Simulation summary

[r²SCAN+rVV10] Au3Rb3Sb2 [R-3m, rhombohedral] (remark: without LO-TO splitting): highest phonon wavenumber at q = 0 (without LO–TO splitting) = 188 1/cm